compound  symmetry  functional  remark  formation energy [eV per atom]
rhombohedral In₃AlN₂As₂  R3m, rhombohedral  r2SCAN  -  -0.12
tetragonal SrCdIn₂Ge  I4mm, tetragonal  LDA  -  -0.33
monoclinic Mg₄VSbAs₆  Cm, monoclinic  PET-OMAD-S (machine-learned potential)  -  -0.18
monoclinic Cu₂Al₂SeS₃  C2, monoclinic  PBEsol  -  -0.78
cubic Ti₆Al₂O  Fm3̄m, cubic  r2SCAN  -  -0.92
BaSr3Cd2Sb4  Cm  SevenNet-0 (machine-learned potential)  doubtful: it relaxed to a cell whose proportions differ from the given one's by over 8%  -0.86
monoclinic CsRbLi₂SnSe₄  P2, monoclinic  HSE06  -  -1.14
cubic LiScAuGa  F4̄3m, cubic  RPA@r2SCAN  -  -0.63
monoclinic Na₂In₃Br₂Cl₃  Cm, monoclinic  PBEsol  -  -1.14
cubic MgZrRhZn  F4̄3m, cubic  PBEsol  -  -0.45
tetragonal Mo₈Pd  I4/mmm, tetragonal  BLYP  doubtful: it includes the strain energy of another functional's geometry  0.13
triclinic Cu₂InGaTe₂Se₂  P1, triclinic  PBEsol  -  -0.32
Na2AlGaS4  I-42m  r2SCAN-L  -  -1.21
triclinic NbOIBr  P1, triclinic  r2SCAN+D3(BJ)  -  -1.76
orthorhombic Hf₂SeS  Imma, orthorhombic  PBEsol  -  -1.25
SrCa2Se3  P-3m1  PBEsol  -  -2.04
monoclinic Cs₂TlGaSe₆  Cm, monoclinic  HSE06  -  -0.53
hexagonal ScNiGe  P6̄2m, hexagonal  r2SCAN  -  -0.81
Ga2S2Te  I41md  HSE06  -  -0.68
Be3Cd3S5Se  P3m1  PBEsol  -  -0.70
rhombohedral Cr₃N₂  R3̄m, rhombohedral  PBEsol  doubtful  -0.41
monoclinic Sn₄SSe₂Te  C2/m, monoclinic  PET-OMAD-S (machine-learned potential)  -  -0.40
orthorhombic NbVRh₂Pt₂Zn₂  C222, orthorhombic  SOGGA  -  -0.52
orthorhombic TaVIn  Imma, orthorhombic  r2SCAN  -  0.21